Task: estimate the hybrid DFT (HSE06) result for In4AlGaN6 [No. 6].
Answer: distance from nitrogen to the closest atom in its first coordination shell 1.904 Å and d_max from N to its first coordination shell 2.182 Å

Task: estimate the DFT (r2SCAN) result for GaAl3N3As [No. 6].
Answer: distance from nitrogen to the closest atom in its first coordination shell 1.858 Å and d_max from N to its first coordination shell 2.158 Å